First-principles data

- a-InGaZnO4 model prepared by cooling at 270 K/ps, Ga atom (bonded to 4 O; 3.87 Å from the defect) at an O vacancy holding one H (charge -1; as H on metal; the missing O was bonded to 1 In, 1 Ga and 2 Zn; nearest metals Ga at 1.9 Å, In at 2.2 Å, Zn at 2.2 Å, Zn at 2.7 Å and Zn at 3.6 Å): HSE06 on r2SCAN geometries (remark: such values missed their lab check; a learned potential made the glass; it may ionize in a larger cell; metals trap two of the electrons, and in HSE06 such forms are almost never as stable as charge +1) C_Q(⁷¹Ga) 20.9 MHz